Formula	Symmetry	Case	Functional	Theoretical direct gap E_g,dir [eV]
InScAl3Sb5	No. 44	-	HSE06	1.403
Ga2AlAs3	P31m	-	HISS	1.849
PbB2GeO6	No. 148	keeping the CaB2GeO6 lattice	HSE06	5.902
CaLu2SnO6	No. 146	-	WC	3.299
Al4PAs2Sb	No. 115	keeping the Ga4PAs2Sb lattice	r2SCAN	1.350
trigonal silver dicyanamide	-	[1-100] axis strained uniaxially by +3%	PBEsol+D3(BJ)	3.212
ScGa2AlN4	No. 65	-	r2SCAN	0.997
BaSrBiTaO6	No. 8	-	LC-ωPBE	8.712